Q: What does B3LYP-D4/C-PCM give for the intermediate in the aqueous cleavage of the Ge-Si bond of GeH3-SiH3 (a cluster model of SiGe) by NH2O⁻ (3 further explicit waters, etchant at 1 mol/L, direct path with no adduct; at this point: with the bond broken and a new group on the center)?
A: The distance between the central Ge and the leaving Si is 6.113 angstrom, the germanium–oxygen distance in the new bond is 1.849 angstrom and the angle θ between the newly formed bond and the bond to the leaving group (LG) is 20 degrees.

Q: What does B3LYP-D4/C-PCM give for the second transition state in the aqueous cleavage of the Ge-Si bond of Ge(OH)2-Si on an edge of a ten-atom cage cut from silicon and capped with H, as on a (100) face, with Si elsewhere (a cluster model of SiGe) by HF2⁻ (3 further explicit waters, etchant at 1 mol/L, associative path; at this point: Ge-Si breaks)?
A: The distance between the central Ge and the leaving Si is 3.748 angstrom and the magnitude of the imaginary vibrational frequency is 40 cm-1.

Task: estimate the B3LYP-D4/C-PCM result for the second transition state in the aqueous oxidation of the Ge-Si bond of GeH2(SiH3)-SiH3 (a cluster model of SiGe) by H2O2 (1 further explicit water, etchant at 1 mol/L, multistep oxidation; at this point: Ge-O forms, Ge-Si breaks and O-O breaks).
Answer: distance between the central Ge and the leaving Si 2.445 angstrom, magnitude of the imaginary vibrational frequency 193 cm-1, germanium–oxygen separation along the forming bond 2.747 angstrom and ∠(forming bond, bond to LG) 43 degrees

Task: estimate the B3LYP-D4/C-PCM result for the second transition state in the aqueous oxidation of the Ge-Si bond of GeH2-Si on an edge of a ten-atom cage cut from silicon and capped with H, as on a (100) face, with Si elsewhere (a cluster model of SiGe) by peracetic acid (3 further explicit waters, etchant at 1 mol/L, multistep oxidation; at this point: Ge-O forms, Ge-Si breaks, O-O breaks and H transfer).
Answer: distance between the central Ge and the leaving Si 2.494 angstrom, magnitude of the imaginary vibrational frequency 421 cm-1, germanium–oxygen separation along the forming bond 2.625 angstrom and ∠(forming bond, bond to LG) 41 degrees

Q: What does B3LYP-D4/C-PCM give for TS1 of aqueous Ge-Si oxidation by ClO⁻ in the SiGe cluster model Ge(SiH3)2(OH)-SiH3 (3 further explicit waters, etchant at 1 mol/L, multistep oxidation; at this point: Si-O forms)?
A: The distance between the central Ge and the leaving Si is 2.403 angstrom and the magnitude of the imaginary vibrational frequency is 76 cm-1.

Task: estimate the B3LYP-D4/C-PCM result for the first intermediate in the aqueous oxidation of the Ge-Si bond of GeH(SiH3)(OH)-SiH3 (a cluster model of SiGe) by H2O2 with F⁻ (3 further explicit waters, etchant at 1 mol/L, its parts already together, multistep oxidation; at this point: with the bond whole).
Answer: distance between the central Ge and the leaving Si 2.419 angstrom

Task: estimate the B3LYP-D4/C-PCM result for the second transition state in the aqueous cleavage of the Ge-Si bond of GeH2-Si on an edge of a ten-atom cage cut from silicon and capped with H, as on a (100) face, with Si elsewhere (a cluster model of SiGe) by F⁻ (3 further explicit waters, etchant at 1 mol/L, direct path with no adduct; at this point: Ge-F breaks and H transfer).
Answer: distance between the central Ge and the leaving Si 4.213 angstrom and magnitude of the imaginary vibrational frequency 1159 cm-1